We ran r2SCAN on KSrNbPO<sub>6</sub> (F-43m) and found that its V/N is 10.9 Å³ per atom.